Calculated properties

## Ca2MnSnSe4 (P2/m), neutral O interstitial, 32-atom cell
DFT-PBEsol results
theoretical widest gap near the Fermi level: 0.511 eV
theoretical gap between filled and empty levels: 0.000 eV

## Pd7InGe2 (I4/mmm)
mBEEF results
remark: doubtful: it includes the strain energy of another functional's geometry
energy of formation: -0.6 eV/atom

## TiSn2TaS8 (P2/m), 2D slab, thickness of 2 layers
r2SCAN+D3(BJ) results
remark: doubtful
density of states within about 0.2 eV of the Fermi level: 0.170 states/eV per atom

## LaSmRh4Si4 (Cmmm)
DFT-HSE06 results
theoretical band gap: 0.0 eV